DFT results

Compound  Symmetry  Theory  Magnetization M [μ_B/atom]
trigonal ordered VSe0.25Te1.75  P3m1  r²SCAN+rVV10  0.3